Calculated properties

BiRbBr4 [C2/c]
functional: r²SCAN+rVV10
volume: 39.4 Å³ per atom

Pt4Pd8Y [I4/mmm]
functional: DFT (r2SCAN)
states at the Fermi level per eV per atom of its element (Y 4d): 0.22
states at the Fermi level per eV per atom of its element (Pd 4d): 0.95
states at the Fermi level per eV per atom of its element (Pt 5d): 1.17